DFT results

crystal & symmetry & case & functional & remark & result \\
\hline
(110)-oriented BiCl6Tl3 surface & #84 & top layer a half layer of Tl, then Cl, from the bulk band edges & r²SCAN+rVV10 & - & E_vac − E_VBM 6.24 eV \\
tetragonal zircon BiVO4 & I41/amd & V vacancy, in the growth that favours it most & r²SCAN with HSE06 band edges & - & formation energy with the Fermi level at midgap 3.07 eV \\
S5SeSr6 & #12 & point defect N_S, Wyck. 4h, x/a = 0, y/b = 0.17, z/c = 0.5 & r²SCAN+rVV10 with HSE06 band edges & - & unpaired-spin count for q = +2 1; unpaired-spin count for q = +1 2; unpaired-spin count for q = 0 1; unpaired-spin count for q = -1 0.00 \\
β-silicon nitride & #176 & point defect Si_i & r²SCAN with HSE06 band edges & further charges may be stable & ε(2+/3+) − Ev 0.30 eV; Ec − ε(2+/3+) 5.47 eV; ε(+/2+) − Ev 2.13 eV; Ec − ε(+/2+) 3.64 eV; ε(-/+) − Ev 3.85 eV; Ec − ε(-/+) 1.92 eV \\